[DFT-LDA] V6NiGe [Pm-3]: D(E) averaged from about 0.2 eV below to about 0.2 eV above EF = 1.778 states/eV per atom, maximum spin magnetic moment on a single atom = 0.000 μB
[r2SCAN meta-GGA] rock-salt cadmium(II) telluride, +1.5% biaxial strain in the (111) plane, other dimensions held: D(E) averaged from about 0.2 eV below to about 0.2 eV above EF = 0.425 states/eV per atom, average vF = 4.881 10⁵ m/s, strain-induced change in total energy = 3.856 meV/atom, average in-plane stress (σxx + σyy)/2 (tensile > 0) = 1.689 GPa
[GGA-PBEsol] monoclinic Au-In compound Au5In [P2/m, monoclinic]: D(E) averaged from about 0.2 eV below to about 0.2 eV above EF = 0.309 states/eV per atom, energy relative to the R32 phase = 5.08 meV/atom
[vdW-DF-cx] monoclinic Ti-Co compound Ti3Co7 [C2/m, monoclinic], at 10 GPa: D(E) averaged from about 0.2 eV below to about 0.2 eV above EF = 1.060 states/eV per atom
[r2SCAN meta-GGA] D0a NbPt3, -0.5% biaxial strain in the (100) plane: D(E) averaged from about 0.2 eV below to about 0.2 eV above EF = 0.560 states/eV per atom, strain-induced change in total energy = 1.231 meV/atom, average in-plane stress (σxx + σyy)/2 (tensile > 0) = -2.454 GPa
[DFT-LDA] trigonal Pt3S2Se2Te2 [P3m1, trigonal]: D(E) averaged from about 0.2 eV below to about 0.2 eV above EF = 0.275 states/eV per atom
[r2SCAN meta-GGA] trigonal Hf-Ta-Nb compound HfTaNb [P3m1, trigonal]: D(E) averaged from about 0.2 eV below to about 0.2 eV above EF = 1.239 states/eV per atom, average vF = 3.276 10⁵ m/s, G_Hill = 45.97 GPa, E_Hill = 125.4 GPa, elastic tensor component C11 = 213.9 GPa, elastic tensor component C12 = 148.3 GPa
[WC] cubic barium niobium fluoride BaNbF6 [Fm-3m, cubic], on the lattice of SrNbF6 (remark: doubtful: the average over energy may be far from the value at the Fermi level itself, and can even change the other way): D(E) averaged from about 0.2 eV below to about 0.2 eV above EF = 1.623 states/eV per atom
[HSE06 hybrid DFT] orthorhombic Fe-Ga-Sn compound FeGaSn [Pmmm, orthorhombic] (remark: not the ground state; doubtful): D(E) averaged from about 0.2 eV below to about 0.2 eV above EF = 0.401 states/eV per atom, average vF = 7.149 10⁵ m/s
[TM] monoclinic CuPtOCl2 [C2/c, monoclinic], on the lattice of PdPtOCl2 (remark: doubtful: a missing or small moment may come from starting with too little spin, or none): D(E) averaged from about 0.2 eV below to about 0.2 eV above EF = 0.597 states/eV per atom
[GGA-PBEsol] monoclinic Ag-Al-Sn compound Ag6AlSn3 [Cm, monoclinic] (remark: doubtful): D(E) averaged from about 0.2 eV below to about 0.2 eV above EF = 0.300 states/eV per atom
[rev-vdW-DF2] In2Te [Cmcm], at 4 GPa: D(E) averaged from about 0.2 eV below to about 0.2 eV above EF = 0.409 states/eV per atom
[r2SCAN meta-GGA] Ga3AlPSb3 [R3m], -0.5% biaxial strain in the (0001) plane: D(E) averaged from about 0.2 eV below to about 0.2 eV above EF = 0.031 states/eV per atom, strain-induced change in total energy = 0.565 meV/atom, average in-plane stress (σxx + σyy)/2 (tensile > 0) = -0.656 GPa
[MS2] tetragonal V-Ta-Al compound V3Ta2Al [P4/mmm, tetragonal]: D(E) averaged from about 0.2 eV below to about 0.2 eV above EF = 0.998 states/eV per atom
[GGA-PBEsol] C15 HfW2: D(E) averaged from about 0.2 eV below to about 0.2 eV above EF = 0.416 states/eV per atom, G_Hill = 99.51 GPa, E_Hill = 261.7 GPa, elastic tensor component C11 = 351.7 GPa, elastic tensor component C12 = 178.2 GPa, elastic tensor component C44 = 109.1 GPa
[HSE06 hybrid DFT] Cd4Co [Ibam]: D(E) averaged from about 0.2 eV below to about 0.2 eV above EF = 0.378 states/eV per atom, spin polarisation of the electronic states near the Fermi level = -28.86 %, maximum spin magnetic moment on a single atom = 1.657 μB
[HSE06 hybrid DFT] hexagonal PtMo2Se2Te4 [P-6m2, hexagonal], +2% biaxial strain in the (0001) plane: D(E) averaged from about 0.2 eV below to about 0.2 eV above EF = 0.233 states/eV per atom
[r2SCAN+SOC] tetragonal calcium magnesium platinum germanide Ca2MgPt4Ge3 [P-4m2, tetragonal], -2% biaxial strain in the (110) plane: D(E) averaged from about 0.2 eV below to about 0.2 eV above EF = 0.461 states/eV per atom
[GGA-PBEsol] tetragonal barium gold cadmium germanide BaAuCdGe2 [I-4m2, tetragonal]: D(E) averaged from about 0.2 eV below to about 0.2 eV above EF = 0.277 states/eV per atom
[GGA-PBEsol] orthorhombic manganese boride Mn2B3 [Cmcm, orthorhombic], no spin: D(E) averaged from about 0.2 eV below to about 0.2 eV above EF = 1.115 states/eV per atom, total energy relative to the ferromagnetically initialized calculation = 157.6 meV per Mn atom
[r2SCAN meta-GGA] tetragonal Pt-Ni-Cu compound Pt4NiCu5 [P4/mmm, tetragonal], -1% biaxial strain in the (001) plane (remark: doubtful): D(E) averaged from about 0.2 eV below to about 0.2 eV above EF = 0.870 states/eV per atom, spin polarisation of the electronic states near the Fermi level = -28.70 %, maximum spin magnetic moment on a single atom = 0.488 μB
[r2SCAN-L] orthorhombic cobalt silicide Co5Si3 [Cmmm, orthorhombic]: D(E) averaged from about 0.2 eV below to about 0.2 eV above EF = 0.461 states/eV per atom, spin polarisation of the electronic states near the Fermi level = 12.73 %, maximum spin magnetic moment on a single atom = 0.686 μB
[HSE06 hybrid DFT] hcp Cu [P63/mmc], +4.5% biaxial strain in the (0001) plane, other dimensions held: D(E) averaged from about 0.2 eV below to about 0.2 eV above EF = 0.240 states/eV per atom, average vF = 13.78 10⁵ m/s, strain-induced change in total energy = 31.99 meV/atom, average in-plane stress (σxx + σyy)/2 (tensile > 0) = 10.26 GPa
[DFT-LDA] Ni2AuAgSn4 [P2/m]: D(E) averaged from about 0.2 eV below to about 0.2 eV above EF = 0.422 states/eV per atom
[AM05] orthorhombic Ru-Al compound RuAl2 [Cmcm, orthorhombic]: D(E) averaged from about 0.2 eV below to about 0.2 eV above EF = 0.359 states/eV per atom, energy relative to the Fddd phase = 84.65 meV/atom
[GGA-PBEsol] hexagonal niobium aluminum nitride Nb2AlN [P63/mmc, hexagonal], +1.2% biaxial strain in the (10-10) plane: D(E) averaged from about 0.2 eV below to about 0.2 eV above EF = 0.290 states/eV per atom, strain-induced change in total energy = 4.292 meV/atom, average in-plane stress (σxx + σyy)/2 (tensile > 0) = 4.250 GPa
[AM05] tetragonal Y-Au-Sn compound YAu2Sn2 [P4/nmm, tetragonal], on the lattice of YCu2Sn2: D(E) averaged from about 0.2 eV below to about 0.2 eV above EF = 0.337 states/eV per atom
[HSE06 hybrid DFT] Ba2Al2P2O [I4/mmm]: D(E) averaged from about 0.2 eV below to about 0.2 eV above EF = 0.255 states/eV per atom
[rMS-RPBEl] hexagonal calcium platinum silicide CaPt3Si2 [P6/mmm, hexagonal]: D(E) averaged from about 0.2 eV below to about 0.2 eV above EF = 0.460 states/eV per atom
[r2SCAN meta-GGA] Pt2CuAgGa4 [Pm], on the lattice of Pt2AgAuGa4: D(E) averaged from about 0.2 eV below to about 0.2 eV above EF = 0.285 states/eV per atom
[TM] monoclinic nickel titanium sulfide NiTi2S4 [C2/m, monoclinic], at 2 GPa: D(E) averaged from about 0.2 eV below to about 0.2 eV above EF = 0.318 states/eV per atom
[HSE06 hybrid DFT] tetragonal Au-Ag compound Au8Ag [I4/mmm, tetragonal], +1% uniaxial strain along [110], other dimensions held (remark: doubtful): D(E) averaged from about 0.2 eV below to about 0.2 eV above EF = 0.238 states/eV per atom